Calculated properties

[RPBE//rev-vdW-DF2] CH2CHCH2 adsorbed on Al/Ir-terminated IrAl(110) precovered with 3.9 Al per nm², 1.02 nm² cell (remark: the same calculation in rev-vdW-DF2 missed its lab check on clean surfaces): E_f (vs. CH4(g), H2(g)) = 2.15 eV, E_ads − E_ads(clean surface), positive if weaker = -0.86 eV
[r²SCAN with semicore states] amorphous ternary oxide containing indium and gallium in a mole ratio of 3 to 1, In atom (bonded to 6 O at 2.05 to 2.45 Å), pristine, quenched model 7 (remark: such values missed their lab check, which had only other elements; a learned potential made the glass): C_Q(¹¹⁵In) = -256 MHz
[RPBE on rescaled rev-vdW-DF2 geometries] H-covered W(110) surface, 10.5 H atoms per nm² (remark: the same calculation in rev-vdW-DF2 missed its lab check on pure metals): mean adsorption energy per H atom relative to gaseous ½ H2, negative if exothermic = -0.59 eV
[r2SCAN meta-GGA] monoclinic hafnium(IV) oxide [P21/c, monoclinic], Ta substitutional on Hf next to a La substitutional on Hf, ground-state structure at each charge state q (remark: not checked against measurements): (0/−) defect level above the top of the valence band = 4.03 eV, pressure coefficient of the (0/-1) transition level relative to the valence band maximum = 15 meV/GPa, pressure coefficient of EC − ε(0/-1) = -9 meV/GPa
[r²SCAN on HSE06 geometries] ordered Hf0.5Zr0.5O2 [Pc, monoclinic], O-site vacancy next to an Y substitutional on Zr, polar orthorhombic phase, Hf and Zr in alternate (001) planes, charge +2, spin 1/2, on the O site with 1 Hf and 2 Zr at a mean 2.11 Å, about C1 symmetry, nucleus: Y with 7 O at 2.18 to 2.79 Å, part of the defect, 2.35 Å from the atom with the most spin: site spin magnetisation (Voronoi-cell integration) = -0.001 electrons
[r2SCAN meta-GGA] amorphous oxide with a metal composition of In:Ga:Zn = 1:3:6, Zn atom (bonded to 3 O; 3.98 Å from the defect) at an O vacancy holding two H (charge 0; as two H on metals; the missing O was bonded to 1 Ga and 3 Zn; nearest metals Ga at 1.6 Å, Zn at 2.1 Å, Zn at 2.2 Å, Zn at 2.7 Å and Zn at 3.4 Å) (remark: such values missed their lab check; a learned potential made the glass): ⁶⁷Zn quadrupolar coupling constant C_Q = 60.1 MHz, ηQ = 0.08
[transition-state theory on r²SCAN+rVV10] LiF surface with (100) orientation, ligand transfer F* + SiFCl3 → Cl* + SiF2Cl2, which hands Cl to a top Li atom (originally bonded to 5 F), periodic surface cell, 1.18 nm² in area (remark: this method missed its lab check on barriers; a lower path may exist; the saddle may be that of another motion): log10 of the reaction rate per free site (s⁻¹) from the gas at 1 Torr and 150 °C = -5.4, log10 of the reaction rate per free site (s⁻¹) from the gas at 1 Torr and 250 °C = -4.2, log10 of the reaction rate per free site (s⁻¹) from the gas at 1 Torr and 350 °C = -3.4, log10(k/s⁻¹) from the adsorbed state at 150 °C = 1.5, log10(k/s⁻¹) from the adsorbed state at 250 °C = 3.5, log10(k/s⁻¹) from the adsorbed state at 350 °C = 4.8
[RPBE at r²SCAN's lattice] zinc monoxide, Na substitutional on Zn next to an Al substitutional on Zn, charge 0, C1 symmetry, local vibrational mode: the 2nd highest of 7, mainly a stretch of O-Al (remark: its lab check passed, but had no case like this): harmonic frequency ω = 693 cm⁻¹
[DFT (PBEsol)] titanium substituted for scandium at the coincidence interface of Al3Sc(111) and oxygen-terminated alpha-quartz SiO2(0001), area per solute 0.87 nm², supercell with 3:4 surface cells, rotation angle 30°, in-plane strains in SiO2 of 1.7% and 1.7% (remark: the same calculation in r2SCAN missed its lab check; an idealized interface, with no sites tried inside the SiO2; the partner has distorted; a lower structure may exist; the conductor would break within itself first; the fracture surfaces are metastable; the bare oxygen-rich face may have a lower form): free-surface minus interface segregation energy per solute atom (Rice-Wang, negative = embrittling), with the solute on the Al3Sc fracture surface = 0.17 eV
[TASK on r²SCAN geometries] InAlP2 (P-4m2) doped with germanium to 3.4×10²⁰ cm⁻³ (3.12% of the aluminum sites), chemically ordered alloy, periodic neutral impurities, r2SCAN lattice of the undoped host, spin-orbit coupling neglected (remark: not checked against measurements; one dopant per cell can't show mixed charge states): number of free carriers each dopant contributes to the host bands = 0.00
[HISS] V_O–N complex near the a-HfO2/a-SiO2 interface, 5.5 Å into the a-HfO2 from interface 1 (remark: one site in one model; the same calculation in HSE06 missed its lab check): Et − Ev (0/-1), a-HfO2 = 3.08 eV
[r²SCAN on HSE06 geometries] α-aluminum(III) oxide [R-3c, rhombohedral], Re substitutional on Al, charge +2, spin 1, about C1 symmetry, nucleus: O with 3 Al at 1.91 to 2.10 Å and 1 Re at 1.99 Å, 1.99 Å from the atom with the most spin: eQV_zz/h at the ¹⁷O nucleus = 3.22 MHz, site spin magnetisation (Voronoi-cell integration) = 0.054 electrons
[r²SCAN+rVV10//rev-vdW-DF2] *N2O → *NO + *N on CH2CHCH2*-precovered Rh(111), 3.0 CH2CHCH2* nm⁻², slab area 1.01 × 10⁻¹⁴ cm² per cell (remark: not checked against measurements; the slab's lower magnetic state isn't used): ΔEr (each adsorbed species calculated separately) = -1.94 eV
[r2SCAN meta-GGA] amorphous ternary oxide containing indium and gallium in a mole ratio of 1 to 2, In atom (with a share of the trapped electrons; neighbours O at 2.17, 2.29, 2.31 and 2.34 Å; nearest metal Ga at 2.60 Å; 3.25 Å from the defect) at interstitial H (charge -1; as a hydroxyl; nearest metals Ga at 2.4 Å, Ga at 2.5 Å, Ga at 2.6 Å, Ga at 2.6 Å and In at 2.8 Å) (remark: such values missed their lab check, which had only other elements; a learned potential made the glass; metals trap two of the electrons, and in HSE06 such forms are almost never as stable as charge +1; includes a lasting rearrangement of the glass): C_Q(¹¹⁵In) = -321 MHz, ηQ = 0.84
[RPBE//rev-vdW-DF2] reaction HI* → H* + I* on Mo(110) precovered with 2.3 (Cp) per nm², slab area 1.75 × 10⁻¹⁴ cm² per cell (remark: the clean surface was searched harder than the layer; the saddle is mainly another motion than the bond's breaking; the clean surface's cell may differ in width; the clean surface's value is doubtful): ΔETS relative to the clean surface (gas-phase reference for both) = 0.36 eV
[harmonic transition-state theory on optB88-vdW//rev-vdW-DF2] the reaction cyclo[C(CH3)CH2CH2CHCH]* → MeCpH* + H* on Hf/N-terminated HfN(100), MeCpH: 1-methylcyclopentadiene (remark: the same calculation in rev-vdW-DF2 missed its lab check on barriers): log10 kf(200 °C) in s⁻¹ = 2.4, log10 kf(300 °C) in s⁻¹ = 4.4, log10 kf(400 °C) in s⁻¹ = 5.8, base-10 logarithm of the per-site reverse rate constant in s⁻¹ at 300 °C and unit coverages = 2.4
[HSE06 ΔSCF on r²SCAN geometries] β-gallium sesquioxide, S substitutional on O next to a C substitutional on O, charge 0, on the O site with 3 Ga at 1.84 to 1.94 Å, atom: C with 1 S at 1.78 Å and 3 Ga at 1.93 to 1.98 Å, part of the defect (remark: such values missed their lab check): C 1s core-level shift with respect to the carbon interstitial in the +4 charge state = -9.44 eV
[DFT (PBEsol)] OH-terminated α-cristobalite SiO2(101) with 4.9 single Si-OH groups per nm², band of the torsion of OH bonded to Si (one mode per cell) at the reacting site before the step O-MoCl4* + BEt3 → O-MoEtCl3* + BEt2Cl (earlier: MoCl5 binds at O-H and loses Cl as HCl), computational cell 1.6 nm² in area (remark: not checked against measurements): IR intensity per cell from the dynamic dipole normal to the surface = 0.2 km/mol
[LAK with a full core hole on r²SCAN geometries] amorphous ternary oxide containing gallium and zinc in a mole ratio of 1 to 1, O atom (neighbours Ga at 1.84 Å (which has 4 O), Ga at 1.86 Å (4 O), Ga at 1.94 Å (3 O); 3.18 Å from the defect) at an O vacancy (charge 0; the missing O was bonded to 2 Ga and 1 Zn; nearest metals Zn at 1.6 Å, Ga at 1.6 Å, Ga at 2.7 Å, Zn at 3.7 Å and Ga at 3.7 Å), broadening width 1 eV, energies corrected to reproduce the experimental peak in ZnO (remark: such values missed their lab check; a learned potential made the glass): O K-edge absorption threshold (taken at a cross-section of 0.25 Mb) = 532.89 eV, spectral centroid Ec of the oxygen K-edge absorption in the range 528 to 548 eV = 538.98 eV, photon energy of the 1st of 3 absorption maxima at the oxygen K edge = 535.2 eV, energy of the 2nd of 3 maxima in the oxygen K-edge X-ray absorption spectrum = 537.6 eV, position of the 3rd of 3 oxygen K-edge X-ray absorption peaks = 545.5 eV
[RPBE//r²SCAN+rVV10] otherwise clean GaN(10-10), strained by −1.5% in its plane, reaction NH3(g) + CH3* → NH2* + CH4(g) (exchange with a surface group; the molecule's H atom bonds to the surface group's C atom, and the rest of the molecule stays on the surface) at a surface Ga atom, a neighbouring N bears H, 1.28 nm² cell (remark: not checked against measurements; a higher saddle may lie on the way; the barrier may be largely the molecule's release from another site; the saddle covers only a later part of the step; the saddle covers only part of the step): energy barrier of the reverse surface reaction, from adsorbed products = 0.72 eV
[optB88-vdW//rev-vdW-DF2] reaction NiCp(NO)* → Ni(cyclo[CCHCHCHCH])(NO)* + H* on Al/Ni-terminated NiAl(110) precovered with 3.0 (Cp) per nm², slab area 1.64 × 10⁻¹⁴ cm² per cell (remark: the same calculation in rev-vdW-DF2 missed its lab check on clean surfaces' barriers; any barrier to entering the layer is left out): saddle-point energy with respect to the gaseous reactant = -0.02 eV
[rev-vdW-DF2//r²SCAN+rVV10] β-PbF2 (111) surface, reaction PbI* + F* + SiI4(g) → PbI2* + SiFI3(g) at a top Pb atom (originally bonded to 7 F), periodic surface cell, 1.35 nm² in area (remark: not checked against measurements; may include a rearrangement of the surface): energy change on ligand uptake = -0.96 eV
[r²SCAN on HSE06 geometries] aluminium nitride, N-site vacancy next to a Ca substitutional on Al, charge -1, spin 1/2, about C1 symmetry, nucleus: N with 4 Al at 1.86 to 1.91 Å, 4.91 Å from the atom with the most spin: ¹⁴N quadrupole coupling constant e²qQ/h = 0.15 MHz, site spin magnetisation (Voronoi-cell integration) = 0.056 electrons
[rev-vdW-DF2] Ru(0001) covered by a quarter monolayer of hcp-hollow O in a (2×2) structure, band of the torsion of CH3 bonded to three Ru (one mode per cell) at the reacting site after the step AlMe3 → AlMe2* + Me*, computational cell 1.0 nm² in area (remark: not checked against measurements; the product may have lower forms): IR intensity per cell from the dynamic dipole normal to the surface = 0.0 km/mol